Computed values

NbPt3S8 [P-3m1], (0001) biaxial strain, ε_∥ = +3.6%, ε_⊥ = 0 by r2SCAN+D3(BJ) -> density of states within about 0.4 eV of the Fermi level 0.211 states/eV per atom, energy relative to the unstrained cell 35.11 meV/atom, mean in-plane stress, positive in tension 7.747 GPa
B13N2 [R-3m] by DFT-PBEsol -> density of states within about 0.4 eV of the Fermi level 0.178 states/eV per atom
CsUCuSe3 [Cmcm], biaxially strained by +0.5% in the (100) plane by DFT-PBEsol -> density of states within about 0.4 eV of the Fermi level 1.005 states/eV per atom, spin polarisation near the Fermi level 98.40 %, largest spin moment on one atom 1.885 μB, energy relative to the unstrained cell 0.309 meV/atom, mean in-plane stress, positive in tension 0.381 GPa
VMnSe5 [P21/m], at the lattice parameters of NbMnSe5 by rVV10 -> density of states within about 0.4 eV of the Fermi level 0.516 states/eV per atom, spin polarisation near the Fermi level 47.19 %, largest spin moment on one atom 3.161 μB
LiAgCu4Ga2S8 [Amm2], biaxially strained by +2% in the (010) plane by DFT (LDA) -> density of states within about 0.4 eV of the Fermi level 0.642 states/eV per atom
WNb3S7Te [Pm], +2.4% biaxial strain in the (001) plane by rev-vdW-DF2 -> density of states within about 0.4 eV of the Fermi level 0.622 states/eV per atom, energy relative to the unstrained cell 15.00 meV/atom, mean in-plane stress, positive in tension 4.985 GPa
C10H12Cl2AgN4O2 [P-1], under an applied pressure of 6 GPa by r2SCAN+D3(BJ) (remark: doubtful: the average over energy may be far from the value at the Fermi level itself, and can even change the other way) -> density of states within about 0.4 eV of the Fermi level 0.086 states/eV per atom
Pd2AuTl [Fm-3m] by WC -> density of states within about 0.4 eV of the Fermi level 0.421 states/eV per atom
Zr3VS2Se6 [P3m1] by rev-vdW-DF2 -> density of states within about 0.4 eV of the Fermi level 0.360 states/eV per atom, spin polarisation near the Fermi level 55.26 %, largest spin moment on one atom 1.290 μB
Nb12O29 [C2/m], -1.6% biaxial strain in the (100) plane by DFT (LDA) -> density of states within about 0.4 eV of the Fermi level 0.171 states/eV per atom
Ge2AsP [Amm2] by DFT (LDA) -> density of states within about 0.4 eV of the Fermi level 0.245 states/eV per atom
Ba3V2O6 [I4/mmm] by OFR2 -> density of states within about 0.4 eV of the Fermi level 0.448 states/eV per atom, spin polarisation near the Fermi level 75.59 %, largest spin moment on one atom 1.522 μB
ZrTiVN3 [P-3m1], P-3m1 ordering, 0% unlike pairs by rSCAN -> density of states within about 0.4 eV of the Fermi level 0.573 states/eV per atom
V6Cr5In [Immm], on the lattice of V6Cr5Al by DFT-PBEsol (remark: doubtful: the average over energy may be far from the value at the Fermi level itself, and can even change the other way) -> density of states within about 0.4 eV of the Fermi level 0.852 states/eV per atom
La9Co2NiBi3 [P-3m1], +2.4% uniaxial strain along [1-100], other dimensions held by DFT-r2SCAN (remark: doubtful: the cells may differ in a second way, such as a distortion that only some of them made, so their differences needn't come from the stated change) -> density of states within about 0.4 eV of the Fermi level 0.892 states/eV per atom
Ti6NbAl5 [P2/m], under an applied pressure of 4 GPa by EV93 -> density of states within about 0.4 eV of the Fermi level 0.798 states/eV per atom
Mg4Ir3RhPt4Zn4 [P-43m] by DFT-r2SCAN -> density of states within about 0.4 eV of the Fermi level 0.296 states/eV per atom
La2Fe4AsPN2 [Amm2], without spin polarization by r2SCAN-L -> density of states within about 0.4 eV of the Fermi level 0.771 states/eV per atom
Nb4ZrB6 [Cmmm], at the lattice parameters of Nb4VB6 by DFT-PBEsol -> density of states within about 0.4 eV of the Fermi level 0.193 states/eV per atom
TaSiNi12Ga2 [I4/mmm] by DFT-r2SCAN -> density of states within about 0.4 eV of the Fermi level 0.709 states/eV per atom
Mo4GaTe4Se4 [F-43m], biaxially strained by -1.5% in the (001) plane by TM -> density of states within about 0.4 eV of the Fermi level 0.558 states/eV per atom
LaLuP2 [R-3m] by TM -> density of states within about 0.4 eV of the Fermi level 0.136 states/eV per atom
Sn6Se5S [P-62m] by DFT-r2SCAN -> density of states within about 0.4 eV of the Fermi level 0.162 states/eV per atom
PdAgZnAl [P4/nmm] by DFT-r2SCAN -> density of states within about 0.4 eV of the Fermi level 0.250 states/eV per atom